We ran r²SCAN on rubidium americium tantalum oxide (Rb2AmTa2O7) (I4/mmm) and found that its average Bader charge of Rb is 0.85 e, its average Bader charge of Am is 1.76 e, its average Bader charge of Ta is 2.93 e and its average Bader charge of O is -1.33 e.

We ran r2SCAN+rVV10 on zinc plutonium chloride (ZnPuCl6) (P-31m) and found that its average Bader charge of Zn is 1.21 e, its average Bader charge of Pu is 2.24 e and its average Bader charge of Cl is -0.57 e.

When FePdAs (P21/m) is calculated with r²SCAN, the average Bader charge of Fe is 0.49 e, the average Bader charge of Pd is -0.12 e and the average Bader charge of As is -0.37 e.

When calcium zinc antimonide (Ca3Zn2Sb4) (C2/m) is calculated with r2SCAN+rVV10, the average Bader charge of Ca is 1.41 e, the average Bader charge of Zn is 0.20 e and the average Bader charge of Sb is -1.16 e.

When Sc2IrCuIn4 intermetallic (Amm2) is calculated with r²SCAN, the average Bader charge of Sc is 1.55 e, the average Bader charge of Ir is -1.78 e, the average Bader charge of Cu is -0.86 e and the average Bader charge of In is -0.11 e.

When CdRb2P2S6 (P2_1/c) is calculated with r2SCAN+rVV10, the average Bader charge of Rb is 0.85 e, the average Bader charge of Cd is 1.00 e, the average Bader charge of P is 1.35 e and the average Bader charge of S is -0.90 e.

We ran r²SCAN on perovskite-type cadmium metagermanate and found that its average Bader charge of Cd is 1.37 e, its average Bader charge of Ge is 2.54 e and its average Bader charge of O is -1.30 e.

When palladium gallium phosphide (Pd8Ga2P) (P4/mmm) is calculated with r²SCAN, the average Bader charge of Pd is -0.18 e, the average Bader charge of Ga is 0.69 e and the average Bader charge of P is 0.06 e.

We ran r²SCAN on V3Co2Ga2 intermetallic (R-3m) and found that its average Bader charge of V is 0.66 e, its average Bader charge of Co is -0.70 e and its average Bader charge of Ga is -0.29 e.

We ran r²SCAN on MnNiPtAl intermetallic (I-4m2) and found that its average Bader charge of Mn is 0.78 e, its average Bader charge of Ni is -0.46 e, its average Bader charge of Pt is -2.24 e and its average Bader charge of Al is 1.93 e.

When Ti3Ni5 intermetallic (P4/mmm) is calculated with r²SCAN, the average Bader charge of Ti is 1.39 e and the average Bader charge of Ni is -0.83 e.

When ZrN (zirconium nitride) (P6_3/mmc) is calculated with r²SCAN, the average Bader charge of Zr is 1.89 e and the average Bader charge of N is -1.89 e.

We ran r²SCAN on HfNi4Al8 intermetallic (I4/mmm) and found that its average Bader charge of Hf is 1.35 e, its average Bader charge of Ni is -2.51 e and its average Bader charge of Al is 1.08 e.

When ErMn12 intermetallic (I-4m2) is calculated with r²SCAN, the average Bader charge of Er is 1.56 e and the average Bader charge of Mn is -0.13 e.

We ran r²SCAN on BaPtIn5 intermetallic (P4/mmm) and found that its average Bader charge of Ba is 1.03 e, its average Bader charge of Pt is -1.31 e and its average Bader charge of In is 0.06 e.

We ran r²SCAN on lacunar spinel Nb4GaS8 and found that its average Bader charge of Ga is 1.33 e, its average Bader charge of Nb is 1.65 e and its average Bader charge of S is -0.99 e.

When NaCdVO4 (Cmcm) is calculated with r²SCAN, the average Bader charge of Na is 0.89 e, the average Bader charge of Cd is 1.33 e, the average Bader charge of V is 2.24 e and the average Bader charge of O is -1.11 e.

When Ba4AsPCl2 (P2/m) is calculated with r2SCAN+rVV10, the average Bader charge of Ba is 1.38 e, the average Bader charge of As is -1.85 e, the average Bader charge of P is -1.89 e and the average Bader charge of Cl is -0.88 e.

We ran r2SCAN+rVV10 on Np2Cl8F (P-1) and found that its average Bader charge of Np is 2.42 e, its average Bader charge of Cl is -0.52 e and its average Bader charge of F is -0.72 e.

When strontium silver scandium selenide (SrAgScSe3) (Pnma) is calculated with r²SCAN, the average Bader charge of Ag is 0.13 e, the average Bader charge of Sr is 1.53 e, the average Bader charge of Sc is 1.81 e and the average Bader charge of Se is -1.16 e.

We ran r²SCAN on K3V5O14 (potassium pentavanadate) (P31m) and found that its average Bader charge of K is 0.90 e, its average Bader charge of V is 2.29 e and its average Bader charge of O is -1.01 e.

We ran r2SCAN+rVV10 on C14H13N3O3S (P2_1) and found that its average Bader charge of C is 0.16 e, its average Bader charge of H is 0.21 e, its average Bader charge of O is -1.34 e, its average Bader charge of N is -1.40 e and its average Bader charge of S is 3.19 e.

When BeIn2Se4 (I-4) is calculated with r2SCAN+rVV10, the average Bader charge of Be is 1.63 e, the average Bader charge of In is 1.12 e and the average Bader charge of Se is -0.97 e.

When barium technetium fluoride (BaTc2F11) (I4/mcm) is calculated with r²SCAN, the average Bader charge of Ba is 1.80 e, the average Bader charge of Tc is 2.59 e and the average Bader charge of F is -0.63 e.